DFT results

## Lu₂O₄Zn [Fd3̄m, No. 227]
a learned potential, which relaxed it where DFT didn't results
MLIP-optimized volume: 13.39 Å³ per atom
formation energy of the structure optimised solely with a machine-learnt potential: -3.245 eV per atom
MLIP hull distance at the MLIP-optimized geometry: 131 meV/atom

## Al₄BaLa [P4mm, No. 99]
a learned potential, which relaxed it where DFT didn't results
MLIP-optimized volume: 26.25 Å³ per atom
formation energy of the structure optimised solely with a machine-learnt potential: -0.330 eV per atom
MLIP hull distance at the MLIP-optimized geometry: 95 meV/atom

## SrAl2GeO6 [C2]
a learned potential, which relaxed it where DFT didn't results
MLIP-optimized volume: 11.38 Å³ per atom
formation energy of the structure optimised solely with a machine-learnt potential: -3.057 eV per atom
MLIP hull distance at the MLIP-optimized geometry: 27 meV/atom

## lithium tellurate (Li₂TeO₄) [Imma, No. 74]
the learned potential PET-MAD, at its own relaxed structure and not DFT's results
MLIP-optimized volume: 10.86 Å³ per atom
formation energy of the structure optimised solely with a machine-learnt potential: -1.612 eV per atom
MLIP hull distance at the MLIP-optimized geometry: 48 meV/atom

## Al₂Ga₂GeRu₄ [I4/mmm, No. 139]
a learned potential, which relaxed it where DFT didn't results
MLIP-optimized volume: 13.48 Å³ per atom
formation energy of the structure optimised solely with a machine-learnt potential: -0.490 eV per atom
MLIP hull distance at the MLIP-optimized geometry: 62 meV/atom

## Sc2Zr3Pt2Al [Cmcm]
a learned potential, which relaxed it where DFT didn't results
MLIP-optimized volume: 19.83 Å³ per atom
formation energy of the structure optimised solely with a machine-learnt potential: -0.714 eV per atom
MLIP hull distance at the MLIP-optimized geometry: 100 meV/atom

## AuBi₂Te₅ [R3̄m, No. 166]
the learned potential PET-MAD, at its own relaxed structure and not DFT's results
MLIP-optimized volume: 31.98 Å³ per atom
formation energy of the structure optimised solely with a machine-learnt potential: -0.144 eV per atom
MLIP hull distance at the MLIP-optimized geometry: 68 meV/atom

## Bi2OS2 [P4/nmm]
a learned potential, which relaxed it where DFT didn't results
MLIP-optimized volume: 21.29 Å³ per atom
formation energy of the structure optimised solely with a machine-learnt potential: -0.627 eV per atom
MLIP hull distance at the MLIP-optimized geometry: -8 meV/atom

## Ba₂InN [P2₁/m, No. 11]
a learned potential, which relaxed it where DFT didn't results
MLIP-optimized volume: 28.52 Å³ per atom
formation energy of the structure optimised solely with a machine-learnt potential: -0.496 eV per atom
MLIP hull distance at the MLIP-optimized geometry: 48 meV/atom